Calculated properties

According to DFT (LDA), a (001) slab of Ba2PbF6 (Immm, No. 71) (19.2 Å thick layer) (remark: doubtful: it includes the strain energy of another functional's geometry) has a surface energy per unit area of 0.55 J/m2.
According to rMS-RPBEl, a (110) slab of LiZrRhPb (F-43m, No. 216) (6.9 Å thick layer) (remark: doubtful: it includes the strain energy of another functional's geometry) has a surface energy per unit area of 1.44 J/m2.
According to DFT-PBEsol, the (110) surface of AuZnGe (F-43m) (10.7 Å film) has a surface energy per unit area of 0.85 J/m2.
According to DFT-HSE06, a (010) slab of Fe9Ge (C2/m, No. 12) (4.0 Å thick layer) (remark: doubtful: it includes the strain energy of another functional's geometry) has a surface energy per unit area of 1.91 J/m2.
At the DFT-HSE06 level, a (100) slab of KNaEuNbO5 (P4/nmm, No. 129) (5.6 Å thick layer) (remark: doubtful: it includes the strain energy of another functional's geometry) shows a surface energy per unit area of 0.76 J/m2.
According to PET-OMat-S (machine-learned potential), a (101) slab of YMn2Ga4 (I4/mmm, No. 139) (8.0 Å thick layer) has a surface energy per unit area of 1.03 J/m2.
At the DFT-PBEsol level, the (11-20) surface of YNi2CuGa4 (R-3m) (8.1 Å film) shows a surface energy per unit area of 1.33 J/m2.
According to DFT-PBEsol, the (10-10) surface of Mg2Ni3In (P63/mmc) (8.8 Å film) has a surface energy per unit area of 1.57 J/m2.
At the DFT-PBEsol level, a (110) slab of Hf4ZrC2N3 (I4mm, No. 107) (4.6 Å thick layer) shows a surface energy per unit area of 1.88 J/m2.
At the PET-OMat-S (machine-learned potential) level, a (110) slab of Fe2Co2Ni (I4mm, No. 107) (3.5 Å thick layer) shows a surface energy per unit area of 2.43 J/m2.
At the HISS+SOC level, a (11-20) slab of Ta4ZnGaC2 (P-6m2, No. 187) (4.6 Å thick layer) (remark: doubtful: it includes the strain energy of another functional's geometry) shows a surface energy per unit area of 2.87 J/m2.
According to SevenNet-l3i5 (machine-learned potential), a (001) slab of monoclinic ZrO2 (P21/c, No. 14) (7.8 Å thick layer) has a surface energy per unit area of 1.12 J/m2. Measurements on ZrO2 (monoclinic, P21/c) find a mean surface energy of 1.9 J/m² (surface enthalpy, derived from experimental data).
At the vdW-DF3-opt1 level, a (11-20) slab of ordered In0.75Al0.25N (R-3m, No. 166) (4.8 Å thick layer) (remark: doubtful: it includes the strain energy of another functional's geometry) shows a surface energy per unit area of 1.94 J/m2.
At the DFT (LDA) level, a (010) slab of NbP2 (C2/m, No. 12) (9.7 Å thick layer) (remark: doubtful: it includes the strain energy of another functional's geometry) shows a surface energy per unit area of 2.14 J/m2.
According to DFT-r2SCAN, the (11-20) surface of TaTi2O6 (P-31m) (9.9 Å film) has a surface energy per unit area of 1.08 J/m2.
At the r2SCAN+D3(BJ) level, a (11-20) slab of Ta4AuSiC2 (P-6m2, No. 187) (7.9 Å thick layer) shows a surface energy per unit area of 3.00 J/m2.
At the DFT-HSE06 level, a (110) slab of HfAuCuIn (F-43m, No. 216) (4.6 Å thick layer) (remark: doubtful: it includes the strain energy of another functional's geometry) shows a surface energy per unit area of 1.18 J/m2.
According to DFT-HSE06, the (110) surface of thortveitite-type Sc2Ge2O7 (C2/m) (5.1 Å film) has a surface energy per unit area of 0.94 J/m2.
According to r2SCAN+rVV10, a (110) slab of CaY2Se4 (Imma, No. 74) (5.8 Å thick layer) has a surface energy per unit area of 0.54 J/m2.
According to PET-OMat-S (machine-learned potential), a (100) slab of ordered SnS0.2Se0.8 (C2/m, No. 12) (18.1 Å thick layer) (remark: doubtful: the cells may differ in a second way, such as a distortion that only some of them made, so their differences needn't come from the stated change) has a surface energy per unit area of 0.21 J/m2.
According to DFT-HSE06, a (100) slab of ScGe2 (Cmcm, No. 63) (3.9 Å thick layer) (remark: doubtful: it includes the strain energy of another functional's geometry) has a surface energy per unit area of 1.42 J/m2.
At the PET-MAD-S 1.6 (machine-learned potential) level, a (110) slab of Ag8In3 (C2/m, No. 12) (3.7 Å thick layer) shows a surface energy per unit area of 0.87 J/m2.
According to DFT-HSE06, a (100) slab of ordered Cd0.6Zn0.4Te (I-4m2, No. 119) (4.5 Å thick layer) has a surface energy per unit area of 0.20 J/m2.
At the vdW-DF2 level, a (010) slab of Sc3Mn2PdGe3 (Amm2, No. 38) (22.5 Å thick layer) (remark: not the ground state; doubtful: it includes the strain energy of another functional's geometry) shows a surface energy per unit area of 1.45 J/m2.